Ti(NH2)I4 adsorbed on N/Ti-terminated TiN(100) | rev-vdW-DF2 (remark: this method missed its lab check) | formation energy ΔEf with respect to solid titanium and gaseous HI, NH3 and H2: -8.59 eV
CCHC(C)CHCHCC adsorbed on CN-precovered Ru(0001) with 2.0 CN per nm², 1.02 nm² cell | rev-vdW-DF2 (remark: this method missed its lab check on clean surfaces) | E_form using CH4 gas and H2 gas as references: 8.53 eV | E_ads − E_ads(clean surface), positive if weaker: 0.31 eV
Al(C2H5)/Al3Sc(111) adsorption system (Al/Sc-terminated, 13.8 Al/nm² preadsorbed), 1.16 nm² cell | optB88-vdW//rev-vdW-DF2 (remark: the same calculation in rev-vdW-DF2 missed its lab check on clean surfaces) | energy of formation from Al(s), CH4(g) and H2(g): 0.89 eV | E_ads − E_ads(clean surface), positive if weaker: 0.23 eV
fluorine interstitial (F_i) in low-density amorphous InGaZnO4, density 4.75 g/cc, at a site where it rests at charge -1 as a fluoride ion, with F bonded to Ga at 2.05 Å, In at 2.24 Å, In at 2.31 Å, Fermi level at the conduction band minimum, against ½F2 | HSE06 (relaxed in HSE06) (remark: a learned potential made the glass; not checked against measurements; one site in one model) | ΔEf (charge -1): -3.29 eV